First-principles data

Task: estimate the r²SCAN result for Li3BaSn2 [C2/m].
Answer: total magnetic moment per atom 0.0 μB per atom

Q: What does r²SCAN give for intermetallic BaAu₂Cd₃ [P6/mmm, #191]?
A: The total magnetic moment per atom is 0.0 μB per atom.